Computed values

Within optB88-vdW//rev-vdW-DF2, RuAl6 (space group Cmcm) (remark: has imaginary modes) is found to have a formation energy per atom of -0.33 eV per atom.
O3-nickel dioxide was studied in r2SCAN+rVV10//rev-vdW-DF2 (remark: not checked against measurements), where its formation energy per atom equals -0.91 eV per atom.